DFT results

| Formula | Symmetry | Functional | Formation energy from the elements [eV atom⁻¹] |
|---|---|---|---|
| Ge3Nb8SiTe16 | P-1 | r2SCAN+rVV10 | -0.55 |
| Ba4Mo3O12(SeO3) | P1 | DFT-r2SCAN | -2.58 |